Computed values

GdYPBr2 (P3m1) / r²SCAN+rVV10 / E_f: -2.01 eV per atom